DFT results

[PBEsol ΔSCF on r²SCAN+rVV10 geometries] pristine ruthenium (0001) substrate, surface Ru atom (bonded to 9 Ru, and to Cl of the adsorbate; level with the adsorbate-free surface's top heavy atom; one of 2 alike) beside intact adsorbed HfCl4, θ = 0.99 nm⁻² (remark: its lab check passed, but had no case like this): Ru 3d5/2 binding energy (referenced to the Fermi level, calibrated to one measured line) = 279.81 eV, Ru 3d5/2 CLS relative to the substrate component = -0.18 eV